Computed values

compound & case & functional & remark & result \\
\hline
Fd-3m diamond containing 2.8×10²¹ cm⁻³ of substitutional Ge (1.56% of all C sites) & neutral dopants arranged periodically, fixed undoped r2SCAN cell, without spin-orbit interaction & HSE06 on r2SCAN geometries & not checked against measurements & shift on doping of the lowest level into which the valence band edge splits -1.753 eV; spectral weight of the lowest level into which the valence band edge splits 8 %; shift on doping of the second-lowest level into which the valence band edge splits 0.208 eV; spectral weight of the second-lowest level into which the valence band edge splits 89 % \\
GaN (P63mc) with F on 6.25% of the N sites (2.7×10²¹ cm⁻³) & periodic array of neutral dopants, at the undoped r2SCAN lattice, site symmetry m, no spin-orbit coupling & TASK on r2SCAN geometries & not checked against measurements; another form is close in energy, and other methods may prefer it & shift on doping of the lowest level into which the valence band edge splits -0.167 eV; spectral weight of the lowest level into which the valence band edge splits 36 %; shift on doping of the second-lowest level into which the valence band edge splits -0.108 eV; spectral weight of the second-lowest level into which the valence band edge splits 43 % \\
InN (P63mc) with C on 6.25% of the In sites (2.0×10²¹ cm⁻³) & periodic array of neutral dopants, at the undoped r2SCAN lattice, site symmetry m, no spin-orbit coupling & DFT-r2SCAN & not checked against measurements; the host is distorted throughout the cell & shift on doping of the lowest level into which the valence band edge splits -0.117 eV; spectral weight of the lowest level into which the valence band edge splits 11 %; shift on doping of the second-lowest level into which the valence band edge splits 0.027 eV; spectral weight of the second-lowest level into which the valence band edge splits 41 % \\
Zn2SnO4 (P4122) with W at 3.1×10²¹ cm⁻³ on 25% of Sn sites & neutral dopants arranged periodically, fixed undoped r2SCAN cell, without spin-orbit interaction & TASK on r2SCAN geometries & not checked against measurements & shift on doping of the lowest level into which the valence band edge splits (majority spin) -0.197 eV; spectral weight of the lowest level into which the valence band edge splits (majority spin) 20 %; shift on doping of the second-lowest level into which the valence band edge splits (majority spin) 0.017 eV; spectral weight of the second-lowest level into which the valence band edge splits (majority spin) 74 % \\
Zn2SnO4 (P4122) with Cl on 3.12% of the O sites (1.5×10²¹ cm⁻³) & periodic array of neutral dopants, site beside 3 Zn and 1 Sn, at the undoped r2SCAN lattice, site symmetry 1, no spin-orbit coupling & LAK on r2SCAN geometries & not checked against measurements & shift on doping of the lowest level into which the valence band edge splits -0.145 eV; spectral weight of the lowest level into which the valence band edge splits 17 %; shift on doping of the second-lowest level into which the valence band edge splits -0.061 eV; spectral weight of the second-lowest level into which the valence band edge splits 38 %; shift on doping of the third-lowest level into which the valence band edge splits 0.019 eV; spectral weight of the third-lowest level into which the valence band edge splits 33 % \\
orthorhombic Pmc2₁ MgZnO2 with Sb at 2.6×10²¹ cm⁻³ on 12.5% of Mg sites & ordered alloy, neutral dopant supercell, cell not relaxed after doping (undoped r2SCAN lattice), m site, no spin-orbit & LAK on r2SCAN geometries & not checked against measurements; the host is distorted throughout the cell; another form is close in energy, and other methods may prefer it & shift on doping of the lowest level into which the valence band edge splits (minority spin) -0.219 eV; spectral weight of the lowest level into which the valence band edge splits (minority spin) 17 %; shift on doping of the second-lowest level into which the valence band edge splits (minority spin) 0.035 eV; spectral weight of the second-lowest level into which the valence band edge splits (minority spin) 61 % \\
cubic SrTiO3 (Pm-3m) doped with Si on 6.25% of the Ti sites (1.0×10²¹ cm⁻³) & neutral dopants arranged periodically, fixed undoped r2SCAN cell, without spin-orbit interaction & LAK on r2SCAN geometries & not checked against measurements & shift on doping of the lowest level into which the valence band edge splits -0.041 eV; spectral weight of the lowest level into which the valence band edge splits 14 %; shift on doping of the second-lowest level into which the valence band edge splits 0.080 eV; spectral weight of the second-lowest level into which the valence band edge splits 84 % \\
F-43m SiGe host with cadmium incorporated at 3.12% of the silicon lattice positions (7.3×10²⁰ cm⁻³) & ordered alloy, periodic dopants in charge state q = 0, undoped lattice parameters from r2SCAN, w/o SOC & DFT-r2SCAN & not checked against measurements; its carriers are neither clearly free nor bound; the valence band edge is ill-defined & shift on doping of the lowest level into which the valence band edge splits -0.528 eV; spectral weight of the lowest level into which the valence band edge splits 29 %; shift on doping of the second-lowest level into which the valence band edge splits 0.353 eV; spectral weight of the second-lowest level into which the valence band edge splits 69 % \\
InGaZnO4 (R3m) with Se on 1.56% of the O sites (7.7×10²⁰ cm⁻³) & crystal with Ga and Zn in separate layers, periodic array of neutral dopants, site beside 1 Ga and 3 Zn, at the undoped r2SCAN lattice, site symmetry 3m, no spin-orbit coupling & LAK on r2SCAN geometries & not checked against measurements; another form is close in energy, and other methods may prefer it; the valence band edge is ill-defined & shift on doping of the lowest level into which the valence band edge splits -0.143 eV; spectral weight of the lowest level into which the valence band edge splits 62 %; shift on doping of the second-lowest level into which the valence band edge splits 0.415 eV; spectral weight of the second-lowest level into which the valence band edge splits 27 % \\
AlN (P63mc) at a doping level of 1.3×10²¹ cm⁻³ (2.78% substitution of N by P) & neutral dopants arranged periodically, fixed undoped r2SCAN cell, without spin-orbit interaction & HSE06 on r2SCAN geometries & not checked against measurements; the valence band edge is ill-defined & shift on doping of the lowest level into which the valence band edge splits -0.226 eV; spectral weight of the lowest level into which the valence band edge splits 67 %; shift on doping of the second-lowest level into which the valence band edge splits 0.596 eV; spectral weight of the second-lowest level into which the valence band edge splits 30 % \\
cubic BN (F-43m) with C on 1.56% of the N sites (1.3×10²¹ cm⁻³) & periodic array of neutral dopants, at the undoped r2SCAN lattice, site symmetry 3m, no spin-orbit coupling & HSE06 on r2SCAN geometries & not checked against measurements; another form is close in energy, and other methods may prefer it & shift on doping of the lowest level into which the valence band edge splits (minority spin) -0.210 eV; spectral weight of the lowest level into which the valence band edge splits (minority spin) 25 %; shift on doping of the second-lowest level into which the valence band edge splits (minority spin) 0.128 eV; spectral weight of the second-lowest level into which the valence band edge splits (minority spin) 60 %; shift on doping of the third-lowest level into which the valence band edge splits (minority spin) 1.575 eV; spectral weight of the third-lowest level into which the valence band edge splits (minority spin) 8 % \\
Mn-doped β-Ga2O3 (C2/m, 4.17% of Ga sites substituted, 1.6×10²¹ cm⁻³) & periodically repeated neutral dopants, site with 6 O neighbors and point symmetry m, r2SCAN lattice constants of the pristine host, no SOC & LAK on r2SCAN geometries & not checked against measurements; another form is close in energy, and other methods may prefer it & shift on doping of the lowest level into which the valence band edge splits (majority spin) -0.038 eV; spectral weight of the lowest level into which the valence band edge splits (majority spin) 60 %; shift on doping of the second-lowest level into which the valence band edge splits (majority spin) 0.049 eV; spectral weight of the second-lowest level into which the valence band edge splits (majority spin) 35 % \\